Simulation summary

Q: What does HSE06+D3 give for WMoS4 (space group P-6m2) (P-6m2 order with 0% unlike pairs)?
A: The lattice parameter a is 3.139 Å, the c-axis lattice parameter is 12.51 Å, the mass per unit volume is 6.345 g/cc and the average distance from each atom to its closest neighbor is 2.386 Å.

Q: What does PET-OMAD-S (machine-learned potential) give for In₄O₈Si (space group No. 12) (at 16 GPa)?
A: The average volume per atom is 11.3 Å3/atom.

Task: estimate the r2SCAN result for Cd₂HgSe₂Te (space group No. 156).
Answer: average volume per atom 31.1 Å3/atom

Q: What does PBEsol give for CoGaMnRu (space group No. 160) (fixed MnRuIrGa cell) (remark: doubtful)?
A: The net magnetic moment μ is 0.00 μB/atom.

Task: estimate the SOGGA result for FeCo3B2 (space group Fmm2) (remark: doubtful: it includes the strain energy of another functional's geometry).
Answer: ΔH_f -0.35 eV per atom

Q: What does HSE06 give for Sc₂Sn₃Ti₃Zr (space group No. 38)?
A: The average volume per atom is 21.2 Å3/atom.

Task: estimate the HSE06 result for Cr₂Ta₃ (space group No. 139).
Answer: calculated energy gap 0.00 eV

Q: What does AM05 give for NbRh₇ (space group No. 225)?
A: The N(E) within ~0.2 eV of E_F is 1.024 states/eV per atom.

Q: What does PBEsol give for Ni₆PtSn (space group No. 123)?
A: The average volume per atom is 12.0 Å3/atom.

Q: What does LDA give for Fe₃In₄Mn (space group No. 123) (remark: doubtful: it relaxed to a cell whose proportions differ from the given one's by over 8%)?
A: The average volume per atom is 14.7 Å3/atom.

Task: estimate the HSE06 result for UAuCu4 (space group F-43m) (+0.8% uniaxial strain along [001]) (remark: not the ground state).
Answer: calculated energy gap 0.00 eV
Experiment gives unstrained UAuCu4 (AuBe5 type, F-43m) a band gap of 0 eV (a metal, no gap).

Task: estimate the PBEsol result for ScTiTa2O8 (space group P2) (on the lattice of LuScTa2O8).
Answer: net magnetic moment μ 0.08 μB/atom